First-principles data

LAK on r2SCAN geometries predicts that an O atom (bonded to 1 Ga and 3 Zn; 3.55 Å from the defect) at an O vacancy (charge 0; the missing O was bonded to 1 In, 1 Ga and 1 Zn; nearest metals In at 1.6 Å, Ga at 1.6 Å, Zn at 2.7 Å, Zn at 3.1 Å and Ga at 3.4 Å) in amorphous InGaZnO4 (remark: such values missed their lab check; a learned potential made the glass) has a quadrupole coupling C_Q of ¹⁷O of 1.44 MHz.